DFT results

Compound & Case & Theory & Remark & Site-averaged titanium effective coordination number & Mean distance from Ti to its bonded neighbours [Å] & Average q$_{Bader}$(Ti) [e] & Average change in host bond vectors far from the dopant sites [Å] \\
\hline
free-standing Hf$_{0.5}$Zr$_{0.5}$O$_{2}$ slab (parent phase: tetragonal P42/nmc, orientation: (101), cation layers: 6) & indexed on a 3.6 × 3.6 × 5.2 Å cell, Hf and Zr in alternate planes, bare, doped with 1 Ti for Hf per 45 Å² cell, dopants in the middle layers & r2SCAN+rVV10 & not checked against measurements & 4.1 & 1.890 & 2.31 & 0.08 \\